We ran r2SCAN with spin–orbit coupling on free carriers (electrons) in wurtzstannite Cu₂HgGeS₄ (remark: The undoped crystal's own electrons and holes change the coefficient by 10 μV/K or more up to 10¹⁸ per cm³ at 600 K and up to 10¹⁹ at 900 K, and the second set's often at heavier doping and lower temperature too. Those values hang on the gap, and on giving electrons and holes the same relaxation time. r2SCAN usually makes a gap too narrow. HSE06 gives these bands a gap of 1.18 eV) and found that its maximum S²σ/τ at 900 K for abs(S) ≥ 100 μV/K is 6.4 ×10¹⁰ W/(m K² s).
When CuGa₂O(SeO₃)₃ (space group Pmna) is calculated with DFT-r2SCAN (remark: has imaginary modes; without LO-TO splitting), the highest-frequency Γ mode without LO–TO splitting is 882 cm⁻¹.
We ran PBEsol with spin–orbit coupling on Sc₂SbSe (space group Pmmn) and found that its ħω_p is 3.3 eV, its rms Fermi velocity is 0.43 ×10⁶ m/s, its N(EF) for both spins is 0.49 per eV per atom, its Eliashberg coupling constant λ is 0.23, its transport e-ph coupling strength (λtr) is 0.26 and its phonon energy ħω where cumulative λtr(ω) reaches λtr/2 is 24 meV.
We ran DFT-r2SCAN on Zn2SnSiAs4 (space group I-42m) and found that its Fröhlich α (holes) is 0.117, its polaron binding energy Ep (holes) is 3.6 meV, its polaron-renormalised hole mass is 0.29 m_0 and its mean polar LO phonon energy is 31 meV.
When Bi2Sn2Te5 (space group P-3m1) is calculated with r2SCAN with spin–orbit coupling (remark: The undoped crystal's own electrons and holes change the coefficient by 10 μV/K or more up to 10¹⁹ per cm³ at 300 K, up to 10²⁰ at 600 K and up to 10²⁰ at 900 K, and the second set's often at heavier doping and lower temperature too. Those values hang on the overlap, and on giving electrons and holes the same relaxation time. r2SCAN can close a real gap. HSE06 gives these bands no gap), the intrinsic carrier concentration at 300 K is 1.4e+19 per cm³, the intrinsic carrier concentration at 600 K is 4.8e+19 per cm³ and the intrinsic carrier concentration at 900 K is 9.4e+19 per cm³.
We ran r2SCAN with spin–orbit coupling on holes in KSb4F13 (space group I4/m) (remark: The holes are so heavy that they may hop rather than move in bands, which the calculation assumes) and found that its Seebeck coefficient at 600 K and a carrier concentration of 1e+18 cm⁻³ is 791 μV K⁻¹, its Seebeck coefficient at 600 K and a carrier concentration of 1e+19 cm⁻³ is 593 μV K⁻¹, its Seebeck coefficient at 600 K and a carrier concentration of 1e+20 cm⁻³ is 395 μV K⁻¹ and its Seebeck coefficient at 600 K and a carrier concentration of 1e+21 cm⁻³ is 199 μV K⁻¹.
We ran DFT-HSE06 on BiAlO₃ (space group R3m) and found that its optical dielectric constant is 5.09, its refractive index is 2.26, its Δn is 0.055, its reflectance in the transparent region below the gap is 0.149 and its electronic dipole polarizability is 7.72 Å³ per formula unit.
We ran r2SCAN+U on MgNiO₂ (space group I4₁/amd) (at 600 K) and found that its cubic anharmonic force as a percentage of the harmonic force at classical thermal displacements is 21, its percentage contribution of four-phonon processes to the scattering of heat-carrying phonons is 12 and its percentage of lattice thermal conductivity from wave-like tunnelling is 4.
We ran r2SCAN+U on neodymium orthoferrite (NdFeO₃) (at 300 K) and found that its lattice component of thermal conductivity (κl) is 6.1 W/mK, its lattice thermal conductivity without isotope scattering is 6.1 W/mK, its lattice contribution to the thermal conductivity with 100 nm grains is 3.8 W/mK, its thermal diffusivity due to phonons is 2.2 mm²/s, its volumetric heat capacity at constant volume is 2.80 MJ/(m³ K) and its heat-capacity-weighted relative anharmonic linewidth (% of phonon frequency) is 2.5.
When SrAsO₃ (space group P1) is calculated with DFT-r2SCAN (remark: signs depend on the cell's orientation), the piezoelectric matrix element e31 (stress-charge form) is 0.06 C/m2, the piezoelectric matrix element e32 (stress-charge form) is 0.18 C/m2, the piezoelectric matrix element e33 (stress-charge form) is -0.22 C/m2, the piezoelectric matrix element e34 (stress-charge form) is -0.25 C/m2, the piezoelectric matrix element e35 (stress-charge form) is -0.05 C/m2 and the piezoelectric matrix element e36 (stress-charge form) is 0.20 C/m2.
When free carriers (electrons) in Na₂Ba₂B₁₀O₁₇(OH)₂ (space group C2) is calculated with HSE06 with spin–orbit coupling, the highest power factor normalised by the relaxation time at 300 K is 3.3 ×10¹⁰ W/(m K² s), the highest power factor normalised by the relaxation time at 600 K is 8.8 ×10¹⁰ W/(m K² s) and the highest power factor normalised by the relaxation time at 900 K is 15 ×10¹⁰ W/(m K² s).
We ran DFT-r2SCAN on Sr7CaPt2O12 (space group R32) (at 600 K) and found that its median MFP of heat-carrying phonons is 14 nm, its median vg (heat carriers) is 2.8 km/s and its median τ of heat-carrying phonons is 3.9 ps.
When tetragonal yttrium digermanate is calculated with DFT-r2SCAN, the specific heat capacity at 300 K is 0.474 J g⁻¹ K⁻¹.
We ran r2SCAN with spin–orbit coupling on free carriers (electrons) in CDA (CsH₂AsO₄) (space group Fdd2) and found that its Seebeck coefficient at 900 K and a carrier concentration of 1e+18 cm⁻³ is -551 μV K⁻¹, its Seebeck coefficient at 900 K and a carrier concentration of 1e+19 cm⁻³ is -354 μV K⁻¹ and its Seebeck coefficient at 900 K and a carrier concentration of 1e+20 cm⁻³ is -170 μV K⁻¹.
We ran r2SCAN with spin–orbit coupling on SrCuAs (space group P6₃/mmc) (remark: The undoped crystal's own electrons and holes change the coefficient by 10 μV/K or more up to 10¹⁹ per cm³ at 300 K, up to 10¹⁹ at 600 K and up to 10²⁰ at 900 K, and the second set's often at heavier doping and lower temperature too. Those values hang on the gap, and on giving electrons and holes the same relaxation time. r2SCAN usually makes a gap too narrow. HSE06 gives these bands a gap of 0.49 eV) and found that its electrical conductivity per relaxation time σ/τ of the undoped material at 300 K is 0.59 ×10¹⁸ per Ω m s, its electrical conductivity per relaxation time σ/τ of the undoped material at 600 K is 3.2 ×10¹⁸ per Ω m s and its electrical conductivity per relaxation time σ/τ of the undoped material at 900 K is 7.4 ×10¹⁸ per Ω m s.
We ran r2SCAN with spin–orbit coupling on free carriers (electrons) in Sr₂HfZrO₆ (space group Fm3̄m) and found that its highest power factor normalised by the relaxation time at 300 K is 9.6 ×10¹⁰ W/(m K² s), its highest power factor normalised by the relaxation time at 600 K is 34 ×10¹⁰ W/(m K² s) and its highest power factor normalised by the relaxation time at 900 K is 67 ×10¹⁰ W/(m K² s).